Within GAM, the (100) surface of Nb4SiBi2 in I4/mcm (10.5-Å-thick slab) is found to have a work function of 4.05 eV. Within SG4, the (100) surface of Nb6VPd in I4/mmm (9.1 Å film) is found to have a work function of 4.31 eV. The (110) surface of AgSnCrSe3 in Cmcm (10.8-Å-thick slab) was studied in DFT-r2SCAN (remark: doubtful), where its work function equals 5.25 eV. The (100) surface of PdNiGeSi in Pmn21 (10.0-Å-thick slab) was studied in DFT-PBEsol, where its work function equals 4.67 eV.